Relaxed structures from a DFT study of an extra H atom in amorphous Ti47N33O20

They can include metastable forms, forms that only their symmetry keeps from distorting, and reference structures, such as a clean host or a free molecule. Many lattices were held, and may come from another functional. Learned potentials proposed many of the starting structures, and made any amorphous part.

A cell of the glass with one added H atom (1 H, 40 N, 24 O and 56 Ti atoms), relaxed in r2SCAN:
121
Lattice="10.8884 -0.0926 -0.0465 -0.0935 10.852 -0.0306 -0.0482 -0.0314 11.042" pbc="T T T"
N 8.314 4.666 0.395
Ti 6.199 4.983 0.376
Ti 8.592 6.601 0.422
N 2.797 10.217 0.485
Ti 4.258 2.887 0.636
Ti 3.489 6.993 0.645
N 0.922 4.733 0.692
Ti 0.635 6.728 0.668
N 7.924 8.592 0.738
O 4.009 5.209 0.818
Ti 0.831 10.461 0.814
Ti 1.177 2.59 0.855
N 9.592 10.698 0.881
Ti 7.58 -0.045 1.03
N 9.987 2.701 0.97
Ti 7.863 2.877 1.038
Ti 4.682 9.797 1.047
O 4.867 1.095 1.406
N 5.984 3.558 1.839
O 6.848 6.263 1.992
N 9.954 6.693 2.004
N 2.835 2.92 2.129
Ti 10.218 4.459 2.147
Ti 2.362 4.786 2.073
O 2.198 6.932 2.121
O 4.609 7.96 2.086
Ti 6.659 8.173 2.249
Ti 9.524 8.984 2.186
Ti 3.109 0.845 2.345
N 1.075 0.957 2.33
Ti 9.935 1.174 2.412
O 0.644 8.994 2.383
O 6.087 10.086 2.459
N 7.833 1.422 2.586
Ti 5.912 1.958 2.947
N 3.132 9.945 3.449
N 8.562 4.524 3.518
Ti 8.524 6.502 3.525
Ti 0.602 7.226 3.542
Ti 1.308 2.569 3.65
N 0.941 4.892 3.563
Ti 6.063 4.868 3.555
N 8.055 8.488 3.623
Ti 3.466 8.121 3.745
Ti 7.69 10.473 3.735
N 9.821 10.446 3.802
Ti 1.05 10.257 3.868
O 4.243 1.481 3.958
N 10.283 2.519 4.015
N 4.091 5.066 4.094
Ti 8.234 2.707 4.185
N 6.308 3.201 4.61
Ti 10.212 4.55 4.723
O 6.842 6.274 4.709
Ti 4.641 10.483 4.747
Ti 4.317 3.173 4.918
Ti 2.357 5.105 4.948
N 9.971 6.665 4.897
N 2.195 7.191 5.027
N 6.505 0.293 5.052
Ti 9.511 8.811 5.078
Ti 10.206 0.949 5.349
O 2.288 2.984 5.318
N 4.802 8.477 5.301
N 0.994 10.385 5.884
N 8.509 1.9 6.076
H 7.936 9.069 6.103
Ti 1.981 1.259 6.284
Ti 3.921 6.845 6.263
Ti 6.478 7.369 6.263
O 3.904 0.162 6.403
Ti 7.704 0.124 6.615
Ti 6.637 2.686 6.568
N 10.171 4.496 6.609
Ti 1.301 8.376 6.568
N 4.598 2.919 6.807
O 2.85 5.224 6.827
Ti 9.872 6.417 6.806
O 0.154 1.621 7.139
N 10.167 8.498 7.071
N 5.451 5.9 7.185
Ti 4.561 9.335 7.308
Ti 9.411 3.036 7.429
O 8.074 6.705 7.526
N 0.711 6.68 7.716
Ti 10.649 10.381 7.661
N 3.244 7.856 7.771
N 6.453 1.183 7.921
Ti 4.457 1.33 8.02
N 7.595 3.721 8.033
Ti 4.337 4.435 7.952
Ti 8.38 8.665 7.978
N 6.364 8.99 7.981
O 2.477 1.582 8.215
Ti 6.832 5.453 8.457
Ti 2.243 6.155 8.544
O 1.251 9.43 8.537
N 8.949 10.683 8.676
O 3.878 10.414 8.886
O 2.488 4.307 9.077
Ti 1.293 2.787 9.193
N 10.229 2.981 9.193
Ti 0.121 7.907 9.182
Ti 7.169 0.07 9.341
Ti 6.443 2.742 9.453
Ti 2.914 8.8 9.484
N 5.456 4.473 9.616
O 4.549 1.962 9.948
Ti 2.866 0.769 10.161
O 10.042 6.212 10.192
O 6.911 6.523 10.166
Ti 6.506 8.397 10.246
N 1.989 7.16 10.287
N 0.901 1.042 10.388
Ti 9.735 1.322 10.404
Ti 9.173 9.424 10.373
O 4.483 8.17 10.541
N 7.605 1.554 10.645
Ti 10.054 4.251 10.607
O 5.911 10.266 10.736
O -0.029 8.685 11.004

A cell of the glass with one added H atom (1 H, 40 N, 24 O and 56 Ti atoms), relaxed in r2SCAN:
121
Lattice="10.8884 -0.0926 -0.0465 -0.0935 10.852 -0.0306 -0.0482 -0.0314 11.042" pbc="T T T"
Ti 6.223 4.998 0.4
N 8.369 4.675 0.496
Ti 8.627 6.573 0.514
N 2.787 10.227 0.475
Ti 4.22 2.924 0.585
Ti 3.477 6.981 0.646
N 0.906 4.745 0.741
Ti 0.644 6.755 0.703
O 3.979 5.2 0.823
N 7.972 8.594 0.828
Ti 0.828 10.461 0.806
Ti 1.18 2.588 0.855
N 9.588 10.695 0.899
Ti 7.588 -0.045 1.047
N 9.993 2.69 0.969
Ti 7.866 2.877 1.049
Ti 4.648 9.822 1.075
O 4.835 1.133 1.364
N 5.972 3.604 1.827
O 6.848 6.272 1.996
N 2.835 2.934 2.144
Ti 2.345 4.784 2.104
N 9.944 6.699 2.057
O 2.186 6.937 2.15
O 4.572 7.969 2.088
Ti 10.174 4.46 2.169
Ti 3.094 0.864 2.336
N 1.063 0.968 2.32
Ti 6.584 8.169 2.277
Ti 9.479 8.992 2.257
Ti 9.928 1.194 2.406
O 0.6 9.006 2.359
O 6.066 10.12 2.461
N 7.8 1.44 2.603
Ti 5.879 2.023 2.881
N 3.093 9.944 3.352
N 8.498 4.58 3.604
N 0.926 4.891 3.595
Ti 6.106 4.927 3.623
Ti 8.504 6.549 3.599
Ti 0.58 7.217 3.558
Ti 1.292 2.568 3.658
Ti 3.347 8.095 3.689
N 8.002 8.536 3.754
Ti 1.038 10.252 3.845
Ti 7.722 10.523 3.752
N 9.813 10.473 3.812
O 4.296 1.46 3.945
N 10.259 2.546 4.011
Ti 8.208 2.743 4.191
N 4.106 5.077 4.165
N 6.289 3.185 4.62
Ti 10.198 4.564 4.745
O 6.691 6.496 4.655
Ti 4.538 10.454 4.67
Ti 4.312 3.162 4.932
N 9.96 6.666 4.934
Ti 2.351 5.123 4.986
N 2.193 7.142 5.068
N 6.404 10.651 5.131
N 4.642 8.464 5.209
Ti 9.594 8.839 5.155
O 2.291 2.958 5.315
Ti 10.175 0.963 5.352
Ti 6.696 8.384 5.415
N 0.939 10.345 5.867
N 8.438 1.922 6.063
Ti 4.114 6.731 6.222
Ti 1.939 1.225 6.266
O 3.861 0.14 6.355
Ti 1.35 8.337 6.537
Ti 6.639 2.776 6.639
N 10.226 4.478 6.624
Ti 7.688 0.124 6.689
N 4.59 2.847 6.794
O 2.922 5.199 6.837
Ti 9.881 6.406 6.845
O 0.141 1.606 7.15
N 10.169 8.467 7.1
N 5.44 5.68 7.247
Ti 4.568 9.294 7.192
Ti 9.426 3.026 7.429
N 6.47 9.13 7.445
O 8.164 6.63 7.658
N 0.752 6.678 7.722
N 3.348 7.765 7.744
Ti 10.633 10.338 7.668
Ti 8.308 8.594 7.907
Ti 4.476 1.241 7.968
N 6.473 1.23 7.977
N 7.656 3.745 8.103
Ti 4.31 4.293 8.052
O 2.487 1.521 8.198
Ti 6.836 5.469 8.463
Ti 2.288 6.137 8.518
O 1.316 9.411 8.505
N 8.913 10.631 8.649
O 3.946 10.353 8.85
O 2.468 4.272 9.075
Ti 1.277 2.732 9.171
N 10.225 2.961 9.205
Ti 0.15 7.911 9.175
Ti 7.174 0.072 9.385
H 9.129 7.928 9.392
Ti 2.968 8.752 9.417
Ti 6.481 2.745 9.472
N 5.471 4.46 9.663
O 4.53 1.98 9.892
Ti 2.875 0.749 10.125
O 6.952 6.531 10.19
O 10.084 6.197 10.252
N 2.002 7.147 10.26
N 0.908 1.034 10.384
Ti 9.735 1.307 10.414
Ti 9.181 9.425 10.382
Ti 6.48 8.353 10.511
Ti 10.081 4.238 10.625
O 4.491 8.177 10.574
N 7.617 1.543 10.657
O 5.906 10.246 10.754
O 0.017 8.699 10.974

A cell of the glass with one added H atom (1 H, 40 N, 24 O and 56 Ti atoms), relaxed in r2SCAN:
121
Lattice="10.7006 -0.3359 0.0496 -0.3339 10.9303 0.0815 0.0476 0.0807 11.099" pbc="T T T"
O 7.294 1.2 0.051
H 2.083 6.943 0.298
Ti 1.623 2.372 0.511
O 3.579 2.864 0.481
O 8.215 7.125 0.54
N 9.959 2.574 0.641
Ti 4.086 6.986 0.592
N 0.087 8.656 0.813
O 1.542 4.362 0.924
Ti 10.291 4.528 0.951
N 3.351 9.045 1.276
N 9.068 10.613 1.294
N 6.311 3.549 1.42
Ti 6.886 5.803 1.353
Ti 7.147 8.762 1.376
Ti 3.084 0.041 1.671
Ti 6.511 1.259 1.761
N 4.099 5.286 1.845
N 5.748 7.409 1.854
Ti 1.685 8.05 1.919
O 8.681 4.959 2.047
N 1.275 1.123 2.111
Ti 9.39 6.936 2.19
Ti 0.005 10.192 2.206
N 6.136 10.238 2.217
N 4.606 1.289 2.311
O 0.463 6.227 2.31
Ti 9.899 1.376 2.361
Ti 4.544 3.239 2.489
Ti 2.246 5.234 2.459
Ti 4.765 8.987 2.769
N 8.298 8.591 2.939
N 7.935 1.645 3.115
Ti 7.419 3.644 3.097
O 2.747 3.633 3.43
O 6.47 5.441 3.496
Ti 4.615 6.312 3.501
N 0.586 8.745 3.544
O 2.569 6.824 3.588
Ti 7.633 10.507 3.554
O 9.947 -0.284 3.794
Ti 1.655 2.008 3.84
O -0.046 2.891 3.828
O 3.533 10.12 3.848
Ti 7.167 7.246 3.974
N 9.268 6.663 4.206
Ti 4.885 0.845 4.29
N 5.694 3.012 4.261
Ti 0.622 6.866 4.496
N 5.338 8.024 4.458
Ti 9.512 8.626 4.643
N 1.57 0.305 4.778
O 6.654 0.112 4.923
Ti 1.969 9.491 4.856
N 8.286 3.859 5.08
Ti 7.42 2.05 5.207
Ti 3.826 3.248 5.184
O 4.295 5.31 5.208
Ti 10.055 3.049 5.673
O 0.122 5.334 5.664
Ti 10.503 -0.056 5.767
O 1.878 2.809 5.81
Ti 6.258 4.546 5.753
Ti 8.832 5.584 5.755
N 7.152 6.615 5.935
N 1.276 7.924 6.017
N 9.029 1.215 6.085
N 4.473 1.5 6.12
Ti 5.775 7.888 6.328
Ti 2.508 0.941 6.406
Ti 7.451 10.343 6.513
N 9.299 9.221 6.632
O 2.91 9.946 6.679
O 6.756 2.864 6.928
Ti 3.848 5.392 7.104
O 5.622 9.689 7.235
O 4.141 7.346 7.34
N 0.753 0.724 7.396
Ti 2.464 8.229 7.436
Ti 8.428 7.638 7.548
Ti 4.59 0.122 7.612
N 10.522 3.193 7.645
Ti 4.9 2.876 7.734
Ti 1.963 3.351 7.717
N 5.63 4.975 7.78
Ti 0.066 5.462 7.77
N 2.078 5.384 7.918
N 8.803 5.637 7.88
Ti 9.575 1.231 8.066
O 7.827 -0.021 8.254
N 3.244 1.697 8.333
Ti 7.397 4.216 8.343
Ti -0.145 9.741 8.27
O 6.724 7.709 8.413
N 1.712 9 9.081
Ti 6.758 1.285 9.232
N 8.473 2.446 9.238
N 9.631 7.861 9.248
Ti 1.478 1.113 9.297
Ti 5.596 6.352 9.325
Ti 6.066 9.396 9.259
N 10.227 -0.25 9.565
N 5.165 -0.041 9.663
N 5.722 2.917 9.717
N 1.558 3.134 9.701
Ti 10.276 3.295 9.709
Ti 2.059 5.064 10.005
N 0.1 5.662 10.011
Ti 8.882 6.074 9.975
Ti 4.128 1.6 10.099
O 4.77 8.183 10.085
N 3.951 5.653 10.17
Ti 0.674 7.749 10.237
N 6.947 5.249 10.255
Ti 3.274 9.704 10.396
O 7.342 9.426 10.618
Ti 9.311 1.002 10.823
N 2.541 0.501 10.921
Ti 7.624 3.39 10.866
Ti 9.354 9.189 10.865
Ti 5.015 4.234 11.062

A cell of the glass with one added H atom (1 H, 40 N, 24 O and 56 Ti atoms), relaxed in r2SCAN:
121
Lattice="10.646 -0.0632 -0.068 -0.0619 10.9038 0.0341 -0.0683 0.033 10.945" pbc="T T T"
Ti 1.344 0.038 0.314
Ti 9.883 8.934 0.26
O 9.594 2.178 0.394
Ti 5.433 4.023 0.472
N 1.495 8.988 0.697
Ti 5.395 0.284 0.772
Ti 8.112 0.914 0.902
O 1.043 4.525 0.902
O 7.362 2.843 1.114
Ti 3.424 2.193 1.232
O 3.465 7.13 1.166
N 5.41 9.18 1.337
Ti 1.362 7.107 1.41
Ti 5.322 7.163 1.429
N 6.585 5.587 1.468
Ti 8.716 6.52 1.524
O 8.709 10.047 1.526
N 3.408 0.232 1.555
Ti 0.587 2.612 1.583
Ti 3.222 9.13 1.787
Ti 2.821 4.666 1.916
N 10.243 7.852 2.022
N 0.525 0.545 2.055
N 4.654 3.597 2.313
N 6.76 0.563 2.369
Ti 6.998 9.503 2.52
Ti 6.303 2.46 2.629
O 7.843 7.75 2.845
N 2.176 2.782 2.88
Ti 10.225 9.868 2.901
O 1.993 6.116 3.037
Ti 2.122 0.677 3.147
O 9.993 3.009 3.095
O 9.25 5.536 3.139
Ti 5.659 5.119 3.281
Ti 4.807 0.092 3.365
O 5.213 7.094 3.517
N 3.082 9.671 3.79
Ti 9.803 7.253 3.932
Ti 3.908 2.778 4.096
Ti 1.973 7.904 4.117
O 8.936 10.665 4.125
Ti 8.705 3.988 4.192
Ti 0.847 2.929 4.335
N 6.183 9.62 4.253
N 5.548 1.695 4.511
Ti 6.979 7.359 4.531
Ti 7.289 0.637 4.563
N 0.411 9.049 4.668
Ti 2.579 5.356 4.775
N 7.001 5.407 4.906
N 1.034 1.072 4.98
N 4.435 4.447 5.033
Ti 4.525 8.713 5.025
O 0.671 6.545 5.185
N 8.302 2.06 5.546
Ti 6.372 3.42 5.462
N 3.283 7.135 5.477
N 8.627 7.738 5.505
Ti 1.895 10.288 5.615
Ti 9.82 0.518 5.791
N 1.728 3.916 5.892
N 9.534 4.402 5.937
O 3.45 2.012 6.018
Ti 4.982 6.11 5.96
O 3.979 10.139 6.224
N 5.957 7.834 6.258
Ti 10.373 8.282 6.408
O 6.764 0.095 6.512
Ti 5.119 1.077 6.535
Ti 8.201 5.865 6.576
Ti 7.44 9.184 6.602
Ti 0.425 5.368 6.678
Ti 1.595 2.104 6.776
Ti 3.752 3.81 6.908
Ti 9.006 2.819 7.138
H 7.582 4.144 7.143
N 9.318 9.887 7.247
O 2.148 0.328 7.411
N 5.588 2.834 7.379
Ti 2.71 6.992 7.417
N 10.5 1.533 7.497
N 9.876 6.578 7.633
N 1.495 8.731 7.594
N 4.393 5.698 7.922
Ti 6.125 4.662 8.145
Ti 3.409 9.871 8.083
Ti 0.414 10.436 8.178
O 1.551 5.456 8.302
Ti 5.648 7.533 8.261
O 4.688 0.546 8.422
O 2.64 2.977 8.419
N 7.314 6.284 8.408
N 7.034 9.092 8.544
Ti 8.601 7.742 8.796
N 8.286 1.991 8.895
N 3.651 8.111 8.864
Ti 8.258 10.824 8.941
Ti 6.168 1.948 9.237
O 10.308 3.854 9.238
Ti 3.16 1.48 9.486
Ti 10.376 1.828 9.527
Ti -0.055 5.919 9.554
O 10.42 7.928 9.674
Ti 1.774 8.468 9.729
O 2.475 10.478 9.753
N 6.598 3.934 9.863
Ti 1.773 4.099 10.038
Ti 3.818 6.325 9.997
N 10.133 10.726 10.013
Ti 8.454 3.495 10.345
N 5.517 7.324 10.337
N 6.897 0.221 10.402
Ti 7.021 6.002 10.433
O 1.683 6.589 10.428
Ti 6.619 8.99 10.473
N 4.691 2.004 10.64
N 1.643 2.107 10.771
O 8.984 5.349 10.835
N 3.504 4.495 10.927
N 8.106 7.795 10.881
